Sc2Se2Te, free-standing 2D crystal by rSCAN (remark: doubtful) → valence band maximum below the vacuum level 5.85 eV